DFT results

Crystal & Symmetry & Theory & V/N [Å³ per atom] \\
\hline
cubic ordered V₃Ge₀.₅Si₀.₅ & Pm-3 & PET-OMat-S (machine-learned potential) & 13 \\
NaTh3 & Pm-3m & DFT-r2SCAN & 32 \\
cubic ordered GaSb₀.₂₅As₀.₇₅ & P-43m & MACE-MPA-0+D3(BJ) (machine-learned potential) & 24 \\
rhombohedral ordered In₀.₅Ga₀.₅Se₀.₅Te₀.₅ & R3m & PBE+D3(BJ) & 29 \\